Mg2Bi2O7 (C2/m, no. 12) by DFT (PBEsol) (remark: doubtful) => directionally averaged hole effective mass (harmonic mean) 1.475 mₑ
K2MoOF5 (I4mm, no. 107) by r2SCAN+D3(BJ)-ATM (remark: doubtful) => directionally averaged hole effective mass (harmonic mean) 7.103 mₑ
SrHfSi2O7 (Cmcm, no. 63) by DFT (PBEsol) (remark: doubtful) => directionally averaged hole effective mass (harmonic mean) 3.971 mₑ
Na2Ga2TeSe3 (C2, no. 5) by mTASK => directionally averaged hole effective mass (harmonic mean) 0.730 mₑ
Al3As2P (P3m1) by TASK => directionally averaged hole effective mass (harmonic mean) 0.338 mₑ
Ca6SnSe2S6 (Fm-3m, no. 225) by DFT (r2SCAN) => directionally averaged hole effective mass (harmonic mean) 0.552 mₑ
RbKSb2S4 (C2, no. 5) by DFT (PBEsol) => directionally averaged hole effective mass (harmonic mean) 1.105 mₑ, G_VRH 8.11 GPa, Young's modulus E in the Hill approximation 20.88 GPa, Hill-averaged Poisson ratio 0.288, isotropic aggregate VP 2.834 km/s
PbAl2SnO6 (Amm2) by LAK (remark: doubtful) => directionally averaged hole effective mass (harmonic mean) 1.274 mₑ
TlHBr (Immm, no. 71) by AM05 => directionally averaged hole effective mass (harmonic mean) 0.541 mₑ
Hg6SeSTe4 (C2, no. 5) by vdW-DF3-opt2 => directionally averaged hole effective mass (harmonic mean) 0.765 mₑ
silver metaborate (C2/m, no. 12) by MVS => directionally averaged hole effective mass (harmonic mean) 2.033 mₑ
CdZn3S2Se2 (R3m, no. 160) by DFT (r2SCAN) => directionally averaged hole effective mass (harmonic mean) 0.428 mₑ
Li2YGaTe4 (I-4, no. 82) by DFT (PBEsol) (remark: doubtful) => directionally averaged hole effective mass (harmonic mean) 2.479 mₑ
ordered BaSe0.75Te0.25 (Pmmm, no. 47) by DFT (PBEsol) => directionally averaged hole effective mass (harmonic mean) 0.438 mₑ, G_VRH 21.30 GPa, Young's modulus E in the Hill approximation 53.79 GPa, Hill-averaged Poisson ratio 0.262, isotropic aggregate VP 3.582 km/s
BaSn2I6 (R-3m, no. 166) by DFT (r2SCAN) => directionally averaged hole effective mass (harmonic mean) 1.515 mₑ
RbMgP (P4/nmm, no. 129) by DFT (PBEsol) => directionally averaged hole effective mass (harmonic mean) 0.704 mₑ, G_VRH 19.61 GPa, Young's modulus E in the Hill approximation 47.74 GPa, elastic stiffness coefficient c11 73.03 GPa, elastic stiffness coefficient c12 9.08 GPa
lithium aluminum disulfide (P-3m1, no. 164) by DFT (PBEsol) => directionally averaged hole effective mass (harmonic mean) 0.653 mₑ, G_VRH 43.57 GPa, Young's modulus E in the Hill approximation 107.1 GPa, elastic stiffness coefficient c11 162.2 GPa, elastic stiffness coefficient c12 50.04 GPa
SrMgS2O8 (P-3m1) by LMBJ (remark: doubtful) => directionally averaged hole effective mass (harmonic mean) 3.211 mₑ
Li3Lu2ScSe6 (P-31m, no. 162) by TASK => directionally averaged hole effective mass (harmonic mean) 0.438 mₑ
RbAuS2 (P4/mbm, no. 127) by DFT (r2SCAN) (remark: doubtful) => directionally averaged hole effective mass (harmonic mean) 1.002 mₑ
NaLiMgTe2 (I-4m2, no. 119) by DFT (r2SCAN) => directionally averaged hole effective mass (harmonic mean) 0.594 mₑ
CsScBiH (P3m1, no. 156) by DFT (PBEsol) (remark: doubtful) => directionally averaged hole effective mass (harmonic mean) 0.966 mₑ
NaGaSe2 (R-3m, no. 166) by DFT (PBEsol) => directionally averaged hole effective mass (harmonic mean) 0.466 mₑ, G_VRH 27.16 GPa, Young's modulus E in the Hill approximation 68.44 GPa, elastic stiffness coefficient c11 95.78 GPa, elastic stiffness coefficient c12 39.18 GPa
BaSrSbCl (R3m) by GLLB-SC => directionally averaged hole effective mass (harmonic mean) 0.741 mₑ